Simulation summary

r2SCAN run on Pd2Te2SeS, Cl substituting for Se in a sheet, 1 in 4 finished: density of states within about 0.4 eV of the Fermi energy = 0.416 states/eV per atom
r2SCAN+D3(BJ) run on ordered ZrS1.75Se0.25 [Cm], sheet, 1-layer slab finished: cleavage energy = 0.34 J m-2